ZrSi(111)/PtF4(110)
functional: r2SCAN+rVV10
remark: this method failed a lab check: work of separation
W_sep: 6.14 J m⁻²